the gas-phase dissociation In(NHMe)⁺ → In⁺ + NHMe was studied in ωB97M-V//ωB97X-D3(BJ) (remark: not checked against measurements), where its dissociation energy D_0 equals 1.18 eV. the gas-phase dissociation Rh(NH2)⁺ → Rh⁺ + NH2 was studied in ωB97M-V//ωB97X-D3(BJ) (remark: not checked against measurements; an atom's spin-orbit lowering may be too small), where its dissociation energy D_0 equals 2.33 eV. Within ωB97M-V//ωB97X-D3(BJ), the gas-phase fragmentation of GaFI⁺ to F⁺ and neutral GaI (remark: not checked against measurements) is found to have a dissociation energy D_0 of 12.52 eV. WF6⁺ → WF5⁺ + F (gas phase) was studied in ωB97M-V//ωB97X-D3(BJ) (remark: not checked against measurements), where its dissociation energy D_0 equals 0.31 eV. the gas-phase dissociation Mo(NtBu)(OH)2⁻ → Mo(NtBu)(OH)⁻ + OH was studied in ωB97M-V//ωB97X-D3(BJ) (remark: not checked against measurements), where its dissociation energy D_0 equals 4.22 eV. the gas-phase fragmentation of HfF2(OH)⁺ to F⁺ and neutral HfF(OH) was studied in ωB97M-V//ωB97X-D3(BJ) (remark: not checked against measurements), where its dissociation energy D_0 equals 16.57 eV. the gas-phase dissociation B2(OH)4⁺ → HOB(OH)B(O)OH + H⁺ (parent molecule: tetrahydroxydiboron) was studied in ωB97M-V//ωB97X-D3(BJ) (remark: not checked against measurements; the ion is at best metastable), where its dissociation energy D_0 equals 8.46 eV. bond cleavage in isolated TaCl4(NSi2H6)⁻ giving TaCl4⁻ + NSi2H6 was studied in ωB97M-V//ωB97X-D3(BJ) (remark: not checked against measurements; a ground state's spin is unsure), where its dissociation energy D_0 equals 4.36 eV. the gas-phase dissociation Ca(allyl)2⁺ → Ca(allyl) + allyl⁺ was studied in ωB97M-V//ωB97X-D3(BJ) (remark: not checked against measurements), where its dissociation energy D_0 equals 3.85 eV. Within ωB97M-V//ωB97X-D3(BJ), IrO(OH)2⁺ → Ir(OH)2⁺ + O (gas phase) (remark: not checked against measurements; includes a large, rough spin-orbit shift) is found to have a dissociation energy D_0 of 3.89 eV. the gas-phase dissociation AlMe2(SMe)⁻ → AlMe2 + SMe⁻ was studied in ωB97M-V//ωB97X-D3(BJ) (remark: not checked against measurements), where its dissociation energy D_0 equals 2.24 eV. Within ωB97M-V//ωB97X-D3(BJ), WBr3⁺ → WBr2⁺ + Br (gas phase) (remark: not checked against measurements; a ground state's spin is unsure) is found to have a dissociation energy D_0 of 3.56 eV.